According to r2SCAN+rVV10, K2Sr14Ge3Te9 (P2) has a density of 4.61 g cm⁻³, an energy relative to competing phases of 45 meV per atom and an E_coh of 3.75 eV atom⁻¹.
According to r2SCAN+rVV10, CsNd8Co8Si8 (Cmmm) has a density of 5.49 g cm⁻³, an energy relative to competing phases of 59 meV per atom and a DOS at the Fermi level of 0.20 per eV per atom.
According to r2SCAN+U, LiAlV4O8 (I-4) has a density of 4.29 g cm⁻³ and an energy relative to competing phases of 13 meV per atom.
At the DFT-r2SCAN level, EuSc4O6 (Cmcm) shows a density of 5.41 g cm⁻³, an energy relative to competing phases of 72 meV per atom, an E_coh of 6.65 eV atom⁻¹ and a DOS at the Fermi level of 0.30 per eV per atom.
At the DFT-r2SCAN level, TiMoAl2Si2 (Pmma) shows a density of 4.82 g cm⁻³, an energy relative to competing phases of 151 meV per atom, an E_coh of 4.83 eV atom⁻¹ and a DOS at the Fermi level of 0.51 per eV per atom.
According to optB86b-vdW, In3Mo2S7 (P-6) has a density of 4.65 g cm⁻³ and an energy relative to competing phases of 39 meV per atom.
At the DFT-r2SCAN level, La2RhCu2 (Cmcm) shows a density of 7.67 g cm⁻³, an energy relative to competing phases of 16 meV per atom, an E_coh of 4.64 eV atom⁻¹ and a DOS at the Fermi level of 0.57 per eV per atom.
According to DFT-r2SCAN, ScRh2Sb (I4/mmm) has a density of 9.41 g cm⁻³, an energy relative to competing phases of 25 meV per atom, an E_coh of 5.23 eV atom⁻¹ and a DOS at the Fermi level of 0.37 per eV per atom.
According to LAK, LaBiO3 (C2/m) has a density of 6.85 g cm⁻³.
At the r2SCAN+rVV10 level, TlRhO2(OH)2 (C2/c) shows a density of 7.28 g cm⁻³, an energy relative to competing phases of 38 meV per atom and an E_coh of 3.99 eV atom⁻¹.
At the DFT-r2SCAN level, Pt2CoGa (P2/m) shows a density of 15.36 g cm⁻³, an E_coh of 5.12 eV atom⁻¹ and a DOS at the Fermi level of 0.423 per eV per atom.
According to DFT-r2SCAN, Y2ScNi (Pnma) has a density of 4.78 g cm⁻³, an energy relative to competing phases of 35 meV per atom, an E_coh of 4.43 eV atom⁻¹ and a DOS at the Fermi level of 1.11 per eV per atom.
At the DFT-r2SCAN level, Ho3Pt2 (C2/m) shows a density of 12.27 g cm⁻³, an energy relative to competing phases of 35 meV per atom and a DOS at the Fermi level of 0.64 per eV per atom.
At the r2SCAN+rVV10 level, KMgTeCl (P21/c) shows a density of 3.15 g cm⁻³, an energy relative to competing phases of 11 meV per atom and an E_coh of 3.28 eV atom⁻¹.
According to SCAN, LiRh3O6 (C2/m) has a density of 6.04 g cm⁻³ and a DOS at the Fermi level of 0.52 per eV per atom.
At the r2SCAN+rVV10 level, NaSr3AlAs2Se2 (P2/m) shows a density of 4.20 g cm⁻³, an energy relative to competing phases of 24 meV per atom and an E_coh of 4.04 eV atom⁻¹.
According to DFT-r2SCAN, arsenic monoxide (P3m1) has a density of 3.04 g cm⁻³, an energy relative to competing phases of 47 meV per atom and an E_coh of 3.86 eV atom⁻¹.
At the DFT-r2SCAN level, Nb3OsO (Im-3) shows a density of 10.89 g cm⁻³, an energy relative to competing phases of 270 meV per atom, an E_coh of 6.81 eV atom⁻¹ and a DOS at the Fermi level of 0.65 per eV per atom.
According to DFT-r2SCAN, W18C19 (P-6) has a density of 14.83 g cm⁻³, an energy relative to competing phases of 153 meV per atom, an E_coh of 7.81 eV atom⁻¹ and a DOS at the Fermi level of 0.16 per eV per atom.
According to DFT-PBEsol, Cu5S3 (R-3m) has a density of 5.37 g cm⁻³, an energy relative to competing phases of 63 meV per atom and a DOS at the Fermi level of 0.28 per eV per atom.
At the DFT-r2SCAN level, thortveitite-type scandium disilicate shows a density of 3.39 g cm⁻³ and an E_coh of 6.83 eV atom⁻¹. Measurements on it find a density of 3.39 g/cm³.
At the r2SCAN+U level, Rb2TiCl4 (C2/c) shows a density of 2.86 g cm⁻³ and an energy relative to competing phases of 8 meV per atom.
According to r2SCAN+rVV10, CsNb16Si4Te8Se8 (P4/m) has a density of 5.94 g cm⁻³, an energy relative to competing phases of -15 meV per atom, an E_coh of 5.49 eV atom⁻¹ and a DOS at the Fermi level of 0.09 per eV per atom.
According to DFT-r2SCAN, Rb6Cu3MnTa2Se4S8 (Fddd) has a density of 4.06 g cm⁻³, an energy relative to competing phases of 19 meV per atom and an E_coh of 4.02 eV atom⁻¹.
According to DFT-r2SCAN, Ta3Hg2C2 (R-3m) has a density of 15.21 g cm⁻³, an E_coh of 6.07 eV atom⁻¹ and a DOS at the Fermi level of 0.491 per eV per atom.
At the DFT-r2SCAN level, Cu3Sc2AlO6 (R-3c) shows a density of 4.76 g cm⁻³, an energy relative to competing phases of 39 meV per atom and an E_coh of 5.82 eV atom⁻¹.
According to r2SCAN+rVV10, BaCaY2F10 (I4/mmm) has a density of 4.74 g cm⁻³, an energy relative to competing phases of 13 meV per atom and an E_coh of 6.00 eV atom⁻¹.
According to r2SCAN+rVV10, Cd2Zn2TeSe3 (C2) has a density of 5.62 g cm⁻³, an energy relative to competing phases of 25 meV per atom and an E_coh of 2.78 eV atom⁻¹.
According to DFT-r2SCAN, trinickel silicide (I-4) has a density of 7.79 g cm⁻³, an energy relative to competing phases of 80 meV per atom, an E_coh of 5.01 eV atom⁻¹ and a DOS at the Fermi level of 0.62 per eV per atom. When Ni3Si (cubic, Pm-3m) is measured, the density is 7.87 g/cm³ (calculated from X-ray lattice constants).
According to r2SCAN+rVV10, scandium tellurate (P321) has a density of 4.92 g cm⁻³, an energy relative to competing phases of -72 meV per atom and an E_coh of 5.88 eV atom⁻¹.
At the r2SCAN+rVV10 level, KMg2ScO4 (P2/m) shows a density of 3.60 g cm⁻³, an energy relative to competing phases of 61 meV per atom and an E_coh of 5.52 eV atom⁻¹.
According to DFT-r2SCAN, Ba2AlB4O9Cl (P42nm) has a density of 3.47 g cm⁻³, an energy relative to competing phases of 6 meV per atom and an E_coh of 6.43 eV atom⁻¹.